compound; space group; case; measured; functional; remark; γ_surf [J/m^2]
wurtzite ZnO; P63mc; (10-10) surface, 5.7 Å film; -; DFT-PBE; -; 0.77
HfSnO₄; Cmmm; (100)-oriented surface, d_slab = 6.8 Å; -; DFT (LDA); doubtful: it includes the strain energy of another functional's geometry; 1.13
RuNbO₄; Cmmm; (100)-oriented surface, d_slab = 9.7 Å; -; optB88-vdW; doubtful: it includes the strain energy of another functional's geometry; 1.48
bcc niobium metal; -; (111)-oriented surface, d_slab = 12.3 Å; Nb (Im-3m): mean surface energy 2.1 J/m² (high temperature, printed temperature unit doubtful); PET-OMat-S (machine-learned potential); -; 2.24